First-principles data

When the reaction Ru(tmm)(CO)3 → Ru(tmm)(CO)2* + CO (Ru(tmm)(CO)3 = tricarbonyl(trimethylenemethane)ruthenium) at a full inhibitor layer of octylphosphonic acid (bound by OctPO3H2 + OH* → PC8H18O3* + H2O; 4.1 per nm²), less one molecule per cell, on OH-terminated amorphous SiO2 (4.1 OH nm⁻²) (1.45 nm² supercell, gas pressure 10 Pa) is calculated with transition-state theory on rev-vdW-DF2//r²SCAN+rVV10 (remark: not checked against measurements; a higher saddle may lie on the way; from a constrained structure, not a true saddle; one patch of a glass that a learned potential made; the reference layer relaxed to a lower form; the slab has a lower form; with estimated vibrations), the log10 of the first-order rate constant for reaction of the adsorbed species, in s⁻¹, at 250 °C is -12.0.

When the reaction [C6H5N]H* + HfCl4 → [C6H5N]HfCl3* + HCl at a full inhibitor layer of aniline (bound by aniline + NH2* → C6H6N* + NH3; 3.8 per nm²), less one molecule per cell, on monoclinic HfO2(001) after amination to coverages of 3.8 nm⁻² bridging NH2 and 3.8 nm⁻² bridging OH (supercell area of 1.06 nm²) is calculated with ωB97M-V//r²SCAN+rVV10 (remark: not checked against measurements; the slab has a lower form), the reaction energy including product desorption, relative to the separated reactants is -0.77 eV.

We ran transition-state theory on optB88-vdW//r²SCAN+rVV10 on the reaction Hf(NMe2)4 → C8H23HfN4* + H* (by C-H scission; Hf(NMe2)4 = tetrakis(dimethylamido)hafnium) at a full inhibitor layer of butylsilane (bound by SiH3(nBu) → SiC4H10* + H2; 6.3 per nm²), less one molecule per cell, on clean (0001) surface of ruthenium (1.57 nm² supercell, gas pressure 10 Pa) (remark: not checked against measurements; a surface atom is drawn up, over an unknown barrier; from a constrained structure, not a true saddle; the reference layer relaxed to a lower form; with estimated vibrations) and found that its k_B T² d ln k/dT for the reaction from the adsorbed state at 250 °C is 5.57 eV, its log10 of the first-order rate constant for reaction of the adsorbed species, in s⁻¹, at 250 °C is -45.0 and its base-10 logarithm of the reactive sticking coefficient, 250 °C is -57.1.

We ran RPBE//r²SCAN+rVV10 on the reaction C2H5S2* → C2H4S + SH* at a full inhibitor layer of 1,2-ethanedithiol (bound by ethanedithiol → C2H5S2* + ½ H2; 6.1 per nm²) on bare Cu(111) (1.48 nm² cell) (remark: r2SCAN+rVV10 missed its lab check on layers' densities and losses) and found that its E_rxn, adsorbed final state is 0.95 eV, its ΔE_rxn (separated products) is 0.23 eV and its product desorption energy is -0.72 eV.

When MoO2Cl2 adsorbed on a full inhibitor layer of 2,2,6,6-tetramethyl-3,5-heptanedione (enol) (bound by Hthd → C11H19O2* + ½ H2; 1.7 per nm²) on TiN (100), bare (1.78 nm² supercell, gas pressure 10 Pa) is calculated with transition-state theory on r²SCAN+rVV10 (remark: not checked against measurements; it binds more strongly between the inhibitors; its electronic state is in doubt; the adsorbed precursor is ionized, so this holds only at about one per cell; with estimated vibrations), the log10 of the equilibrium fractional coverage by the intact molecule at 400 °C, ignoring reactions is -1.9.

When the reaction Hf(NMe2)4 → C8H23HfN4* + H* (by C-H scission; Hf(NMe2)4 = tetrakis(dimethylamido)hafnium) at a full inhibitor layer of (3-aminopropyl)triethoxysilane (bound by APTES → SiC7H18NO2* + C2H5O*; 1.3 per nm²), less one molecule per cell, on clean (110) surface of tungsten (supercell area of 1.48 nm²) is calculated with r²SCAN+rVV10 (remark: an unconfirmed saddle), the transition-state Bader charge of the reacting W atom is 0.28 e, the transition-state Bader charge of the reacting C atom is 0.21 e and the transition-state Bader charge of the reacting H atom is -0.17 e.